gaseous Ru(MeCp)H, name: hydrido(methylcyclopentadienyl)ruthenium by binary-encounter-Bethe (BEB) theory on G0W0 levels//ωB97X-D3(BJ) (remark: not checked against measurements) -> 50 eV total electron ionisation (EI) cross-section 22.3 Å², 70 eV total electron ionisation (EI) cross-section 23.1 Å², 100 eV total electron ionisation (EI) cross-section 22.3 Å², 200 eV total electron ionisation (EI) cross-section 17.6 Å², 500 eV total electron ionisation (EI) cross-section 10.3 Å², 1000 eV total electron ionisation (EI) cross-section 6.21 Å²
gaseous SnEt, name: ethyltin by binary-encounter-Bethe (BEB) theory on G0W0 levels//ωB97X-D3(BJ) (remark: not checked against measurements) -> 50 eV total electron ionisation (EI) cross-section 11.5 Å², 70 eV total electron ionisation (EI) cross-section 11.4 Å², 100 eV total electron ionisation (EI) cross-section 10.5 Å², 200 eV total electron ionisation (EI) cross-section 7.75 Å², 500 eV total electron ionisation (EI) cross-section 4.31 Å², 1000 eV total electron ionisation (EI) cross-section 2.56 Å²
gaseous Mo(vtms)(CO)5, name: pentacarbonyl(vinyltrimethylsilane)molybdenum by binary-encounter-Bethe (BEB) theory on Hartree-Fock orbitals with an ωB97M-V threshold (remark: not checked against measurements) -> 50 eV total electron ionisation (EI) cross-section 30.6 Å², 70 eV total electron ionisation (EI) cross-section 33.3 Å², 100 eV total electron ionisation (EI) cross-section 33.2 Å², 200 eV total electron ionisation (EI) cross-section 27.2 Å², 500 eV total electron ionisation (EI) cross-section 16.4 Å², 1000 eV total electron ionisation (EI) cross-section 10.1 Å²
gaseous TaH2, name: tantalum dihydride by binary-encounter-Bethe (BEB) theory on G0W0 levels//ωB97X-D3(BJ) (remark: not checked against measurements; a ground state's spin is unsure) -> 50 eV total electron ionisation (EI) cross-section 7.97 Å², 70 eV total electron ionisation (EI) cross-section 7.81 Å², 100 eV total electron ionisation (EI) cross-section 7.19 Å², 200 eV total electron ionisation (EI) cross-section 5.34 Å², 500 eV total electron ionisation (EI) cross-section 3.00 Å², 1000 eV total electron ionisation (EI) cross-section 1.79 Å²
gaseous Hf(NMe2)2(OH), name: bis(dimethylamido)(hydroxo)hafnium by binary-encounter-Bethe (BEB) theory on G0W0 levels//ωB97X-D3(BJ) (remark: not checked against measurements) -> 50 eV total electron ionisation (EI) cross-section 24.2 Å², 70 eV total electron ionisation (EI) cross-section 25.3 Å², 100 eV total electron ionisation (EI) cross-section 24.5 Å², 200 eV total electron ionisation (EI) cross-section 19.4 Å², 500 eV total electron ionisation (EI) cross-section 11.3 Å², 1000 eV total electron ionisation (EI) cross-section 6.87 Å²
gaseous MoCp(allyl)(CO)2, name: (allyl)dicarbonyl(cyclopentadienyl)molybdenum by binary-encounter-Bethe (BEB) theory on G0W0 levels//ωB97X-D3(BJ) (remark: not checked against measurements) -> 50 eV total electron ionisation (EI) cross-section 30.8 Å², 70 eV total electron ionisation (EI) cross-section 32.6 Å², 100 eV total electron ionisation (EI) cross-section 31.8 Å², 200 eV total electron ionisation (EI) cross-section 25.4 Å², 500 eV total electron ionisation (EI) cross-section 15.0 Å², 1000 eV total electron ionisation (EI) cross-section 9.12 Å²
gaseous Mo(OH)2, name: dihydroxomolybdenum by binary-encounter-Bethe (BEB) theory on G0W0 levels//ωB97X-D3(BJ) (remark: not checked against measurements) -> 50 eV total electron ionisation (EI) cross-section 9.69 Å², 70 eV total electron ionisation (EI) cross-section 10.3 Å², 100 eV total electron ionisation (EI) cross-section 10.2 Å², 200 eV total electron ionisation (EI) cross-section 8.35 Å², 500 eV total electron ionisation (EI) cross-section 5.06 Å², 1000 eV total electron ionisation (EI) cross-section 3.11 Å²
gaseous HfEtCl2, name: dichloro(ethyl)hafnium by binary-encounter-Bethe (BEB) theory on G0W0 levels//ωB97X-D3(BJ) (remark: not checked against measurements) -> 50 eV total electron ionisation (EI) cross-section 17.3 Å², 70 eV total electron ionisation (EI) cross-section 17.9 Å², 100 eV total electron ionisation (EI) cross-section 17.1 Å², 200 eV total electron ionisation (EI) cross-section 13.2 Å², 500 eV total electron ionisation (EI) cross-section 7.55 Å², 1000 eV total electron ionisation (EI) cross-section 4.53 Å²
gaseous GaH(NH3), name: amminehydridogallium by binary-encounter-Bethe (BEB) theory on G0W0 levels//ωB97X-D3(BJ) (remark: not checked against measurements) -> 50 eV total electron ionisation (EI) cross-section 7.86 Å², 70 eV total electron ionisation (EI) cross-section 7.99 Å², 100 eV total electron ionisation (EI) cross-section 7.60 Å², 200 eV total electron ionisation (EI) cross-section 6.03 Å², 500 eV total electron ionisation (EI) cross-section 3.71 Å², 1000 eV total electron ionisation (EI) cross-section 2.34 Å²
gaseous Zn(SiH3), name: (silyl)zinc by binary-encounter-Bethe (BEB) theory on G0W0 levels//ωB97X-D3(BJ) (remark: not checked against measurements) -> 50 eV total electron ionisation (EI) cross-section 8.59 Å², 70 eV total electron ionisation (EI) cross-section 8.61 Å², 100 eV total electron ionisation (EI) cross-section 8.09 Å², 200 eV total electron ionisation (EI) cross-section 6.37 Å², 500 eV total electron ionisation (EI) cross-section 3.93 Å², 1000 eV total electron ionisation (EI) cross-section 2.49 Å²
gaseous InMe(OSiH3), name: methyl(siloxo)indium by binary-encounter-Bethe (BEB) theory on G0W0 levels//ωB97X-D3(BJ) (remark: not checked against measurements) -> 50 eV total electron ionisation (EI) cross-section 13.1 Å², 70 eV total electron ionisation (EI) cross-section 13.8 Å², 100 eV total electron ionisation (EI) cross-section 13.5 Å², 200 eV total electron ionisation (EI) cross-section 10.8 Å², 500 eV total electron ionisation (EI) cross-section 6.48 Å², 1000 eV total electron ionisation (EI) cross-section 3.97 Å²
gaseous NbI, name: niobium monoiodide by binary-encounter-Bethe (BEB) theory on G0W0 levels//ωB97X-D3(BJ) (remark: not checked against measurements) -> 50 eV total electron ionisation (EI) cross-section 13.5 Å², 70 eV total electron ionisation (EI) cross-section 13.1 Å², 100 eV total electron ionisation (EI) cross-section 11.9 Å², 200 eV total electron ionisation (EI) cross-section 8.71 Å², 500 eV total electron ionisation (EI) cross-section 4.82 Å², 1000 eV total electron ionisation (EI) cross-section 2.85 Å²